First-principles data

Formula, System, Theory, Remark, A_iso(¹³⁹La) [MHz], Anisotropic ¹³⁹La hyperfine coupling constant b (A∥ = a + 2b) [MHz]
hexagonal La2O3, "aluminum–vacancy complex (Al_La–V_O), charge -2, spin 1, on the O site with 4 La at a mean 2.39 Å, about C1 symmetry, nucleus: La with 6 O at 2.38 to 2.85 Å, 3.92 Å from the atom with the most spin", DD-PBE0 on HSE06 geometries, "hardly checked against measurements for such a metal; the ground state is unsure; probably depends on the cell's size; the orbital term is left out, and may be large; the isotropic part lacks core polarization", 33.9, 7.12